First-principles data

Crystal & Space group & Method & Result \\
\hline
tetragonal CuThPO & No. 129 & r2SCAN+rVV10 & elongation of the equilibrium shape 1; flatness of the equilibrium shape 1.13; mean surface energy of the equilibrium shape 1.48 J/m²; formation energy of a 5 nm particle -2.026 eV per atom; sphericity of the equilibrium shape 0.91 \\
cubic Sc$_{3}$YO$_{6}$ & No. 206 & a search for surface states (r2SCAN) & calculated part of the gap that surface states fill 0.36 eV; calculated reach of filled surface states into the gap 0.36 eV; calculated reach of empty surface states into the gap 0.00 eV \\